TiV2Au (space group F-43m), at the lattice parameters of TiV2Ir / PBEsol / λe-ph 0.475 / average distance an electron travels between collisions at 300 K 2.504 nm
Ga4N3As (space group P3m1), +3% (10-10) biaxial strain / r2SCAN / λe-ph 0.276 / average distance an electron travels between collisions at 300 K 19.55 nm
TiIrCuAl (space group F-43m) / r2SCAN / λe-ph 0.817 / average distance an electron travels between collisions at 300 K 1.994 nm
ordered Zr0.5Ti0.5N (space group Pmmn) / PBEsol / λe-ph 0.785 / average distance an electron travels between collisions at 300 K 4.000 nm
HfTiMoCu (space group F-43m) / r2SCAN / λe-ph 0.357 / average distance an electron travels between collisions at 300 K 5.513 nm
MoTe2 (space group Pnnm) / r2SCAN (remark: doubtful) / λe-ph 0.152 / average distance an electron travels between collisions at 300 K 13.13 nm
CaZn2La (space group Fm-3m) / r2SCAN / λe-ph 0.543 / average distance an electron travels between collisions at 300 K 4.589 nm
Ca2AgCd (space group Fm-3m) / r2SCAN / λe-ph 0.363 / average distance an electron travels between collisions at 300 K 9.059 nm
Ti4CN3 (space group Cmmm) / PBEsol / λe-ph 0.490 / average distance an electron travels between collisions at 300 K 5.926 nm
ordered CuS0.5Te0.5 (space group P-4m2), +0.8% (100) biaxial strain / PBEsol / λe-ph 0.528 / average distance an electron travels between collisions at 300 K 5.970 nm
Zr3Ir2NiZnAl2 (space group Amm2) / r2SCAN (remark: doubtful) / λe-ph 0.467
Cu6InSn (space group Fm-3m) / r2SCAN / λe-ph 0.309 / average distance an electron travels between collisions at 300 K 15.01 nm
La2Al3Si (space group Pmm2) / r2SCAN / λe-ph 0.337 / average distance an electron travels between collisions at 300 K 6.692 nm
Mo3Cu (space group Immm) / r2SCAN / λe-ph 0.679 / average distance an electron travels between collisions at 300 K 3.831 nm
Au (space group Fm-3m) / PBEsol / λe-ph 0.168 / average distance an electron travels between collisions at 300 K 36.30 nm; vs experiment: electron–phonon coupling constant 0.13 (femtosecond pump-probe reflectivity)
Sc4CS2 (space group Cmmm), at the lattice parameters of Y4CS2 / r2SCAN / λe-ph 0.613 / average distance an electron travels between collisions at 300 K 2.218 nm
NiCuAl (space group Imm2), on the lattice of PtCuAl / r2SCAN / λe-ph 0.325 / average distance an electron travels between collisions at 300 K 9.156 nm
ordered TaAs0.5P0.5 (space group Pmc21) / r2SCAN / λe-ph 0.458 / average distance an electron travels between collisions at 300 K 4.902 nm
Zr2MgIn (space group Pmmm) / r2SCAN / λe-ph 0.312 / average distance an electron travels between collisions at 300 K 6.744 nm
MgPtPdSn (space group F-43m), at the lattice parameters of MgPtPdAl / PBEsol / λe-ph 0.469 / average distance an electron travels between collisions at 300 K 13.54 nm
Ti5Al (space group Cmmm) / r2SCAN (remark: doubtful) / λe-ph 0.797 / average distance an electron travels between collisions at 300 K 1.495 nm
La2Pd2Si (space group Immm) / r2SCAN / λe-ph 0.295 / average distance an electron travels between collisions at 300 K 6.870 nm
Mo6RhAl (space group Pm-3) / PBEsol / λe-ph 0.833 / average distance an electron travels between collisions at 300 K 1.883 nm
TaTiSi (space group Fmmm) / r2SCAN / λe-ph 0.342 / average distance an electron travels between collisions at 300 K 5.134 nm
TiVGe2Si2 (space group F222), at the lattice parameters of TiNbGe2Si2 / PBEsol / λe-ph 0.243 / average distance an electron travels between collisions at 300 K 10.59 nm
SnPtGe (space group F-43m) / r2SCAN / λe-ph 0.550 / average distance an electron travels between collisions at 300 K 7.948 nm
GeSb (space group Fm-3m), at the lattice parameters of AuSb / r2SCAN / λe-ph 1.037 / average distance an electron travels between collisions at 300 K 6.554 nm
Nb4VN5 (space group Amm2) / PBEsol (remark: doubtful) / λe-ph 0.108 / average distance an electron travels between collisions at 300 K 15.93 nm
Sc3GaO (space group Pmmm) / r2SCAN (remark: doubtful) / λe-ph 0.318 / average distance an electron travels between collisions at 300 K 5.936 nm
CoNiGe2 (space group Pmc21) / r2SCAN / λe-ph 0.260 / average distance an electron travels between collisions at 300 K 7.096 nm
IrIn2 (space group Fm-3m) / r2SCAN / λe-ph 0.348 / average distance an electron travels between collisions at 300 K 14.30 nm
NbWMo2 (space group F-43m) / r2SCAN / λe-ph 0.298 / average distance an electron travels between collisions at 300 K 15.04 nm